First-principles data

r²SCAN+rVV10 predicts that the (40-1) PaOBr3 surface (C2/m) has a surface formation energy of 0.12 J/m^2.
DFT (r2SCAN) gives the (11-20) LaNa3As2 surface (P-3m1) a surface formation energy of 0.55 J/m^2.
r²SCAN+U+rVV10 predicts that the (100) V2Pd2K2OS7 surface (P21) has a surface formation energy of 1.26 J/m^2.
r²SCAN+rVV10 gives the (110) MgLi2Cl4 surface (Fd-3m) a surface formation energy of 0.41 J/m^2.
DFT (r2SCAN) predicts that the (211) Rh2Ce2O7 surface (Fd-3m) (remark: may be polar) has a surface formation energy of 1.53 J/m^2.
r²SCAN+rVV10 gives the (101) AlCd2RbTe4 surface (I-42m) a surface formation energy of 0.24 J/m^2.
DFT (r2SCAN) gives the (10-1) surface of Mn9Pd10Ge8 (Cm) a surface formation energy of 1.23 J/m^2.
DFT (r2SCAN) gives the (021) MgLiCs13Ge16 surface (P21/c) (remark: may be polar) a surface formation energy of 0.26 J/m^2.
DFT (r2SCAN) predicts that the (211) surface of La2SnO (I-42d) has a surface formation energy of 0.65 J/m^2.
r²SCAN+rVV10 gives the (01-12) Tl2Te surface (P-3m1) a surface formation energy of 0.30 J/m^2.
DFT (r2SCAN) gives the (001) Ir4LaCsGe2Si2 surface (P4mm) (same facet, different termination) a surface formation energy of 0.47 J/m^2.
r²SCAN+rVV10 gives the (0001) surface of Cs2C9 (P6/mmm) (another cut) a surface formation energy of 0.53 J/m^2.
DFT (r2SCAN) predicts that the (100) surface of Ag24Cd7O32 (I23) has a surface formation energy of 0.97 J/m^2.
DFT (r2SCAN) gives the (213) chalcopyrite SnCdP2 surface (remark: may be polar) a surface formation energy of 0.83 J/m^2.
DFT (r2SCAN) gives the (0001) Zr7Sc2N10 surface (R-3m) a surface formation energy of 0.40 J/m^2.
r²SCAN+rVV10 gives the (10-12) AlSiAs4Te3 surface (P-3) (remark: perhaps lowered by a distortion) a surface formation energy of 0.45 J/m^2.
DFT (r2SCAN) predicts that the (311) BiSn2Pt3Hf2Lu surface (C2221) (remark: may be polar) has a surface formation energy of 1.57 J/m^2.
DFT (r2SCAN) gives the (021) ZnCu3LiSi2S7 surface (Cc) (remark: may be polar) a surface formation energy of 0.51 J/m^2.
DFT (r2SCAN) predicts that the (11-23) Al3Eu surface (P63/mmc) has a surface formation energy of 1.03 J/m^2.
r²SCAN+rVV10 gives the (120) BSBr surface (Pca21) a surface formation energy of 0.23 J/m^2.
DFT (r2SCAN) gives the (40-1) surface of η2-CuAl (C2/m) a surface formation energy of 1.48 J/m^2.
DFT (r2SCAN) gives the (100) surface of MgZnSe2 (P-4m2) a surface formation energy of 0.48 J/m^2.
r²SCAN+rVV10 predicts that the (310) surface of Al7As5S3 (Pmc21) has a surface formation energy of 0.78 J/m^2.
DFT (r2SCAN) predicts that the (001) surface of CsBaCaH3S (I4mm) (remark: may be polar) has a surface formation energy of 0.33 J/m^2.